Calculated properties

At the r2SCAN+U level, CrIrF6 in R-3, No. 148 shows a magnetic moment per atom of 0.38 μB per atom.

At the r²SCAN level, MgRh2Ge in I4/mmm, No. 139 shows a magnetic moment per atom of 0.00 μB per atom.

According to r²SCAN, MgVGe in I4/mmm, No. 139 has a magnetic moment per atom of 0.00 μB per atom.

At the r2SCAN+rVV10 level, ZnZr2N2Cl4 in R-3m shows a magnetic moment per atom of 0.00 μB per atom.

At the r²SCAN level, BaNiN in Cmcm, No. 63 shows a magnetic moment per atom of 0.00 μB per atom.

At the r²SCAN level, AuCd in P-3, No. 147 shows a magnetic moment per atom of 0.00 μB per atom.

According to r2SCAN+rVV10, VPS3 in P-31m, No. 162 has a magnetic moment per atom of 0.00 μB per atom.

At the r²SCAN level, KVSe2 in R-3m (remark: the magnetic order is undecided) shows a magnetic moment per atom of 0.50 μB per atom.

At the r²SCAN level, Na2AgPbF8 in P4, No. 75 shows a magnetic moment per atom of 0.00 μB per atom.

At the GGA-PBE level, Fe3Al in Pm-3n, No. 223 shows a magnetic moment per atom of 1.61 μB per atom. Measurements on Fe3Al (Fm-3m) find a saturation moment per atom of 1.3 μB.

According to r²SCAN, LiBiHf2O6 in Pmc21, No. 26 has a magnetic moment per atom of 0.00 μB per atom.

According to r²SCAN, CeMoN3 in R-3c, No. 167 (remark: the magnetic order is undecided) has a magnetic moment per atom of 0.08 μB per atom.